When Lu3AgO6 (space group P2/m) is calculated with r2SCAN, the mean distance between the Lu site and its first-shell neighbors is 2.288 angstrom.